crystal & case & functional & remark & isotropic hyperfine coupling constant of ¹⁷⁷Hf [MHz] & ¹⁷⁷Hf anisotropic hyperfine parameter b (A∥ = a + 2b) [MHz] \\
\hline
m-hafnium oxide & substitutional zirconium on the hafnium site complexed with substitutional aluminum on the hafnium site, charge 0, spin 1/2, about C1 symmetry, nucleus: Hf with 7 O at 2.04 to 2.29 Å, 2.29 Å from the atom with the most spin & HSE06 & a lower, rearranged state exists; the isotropic part lacks core polarization & -14.0 & -0.72 \\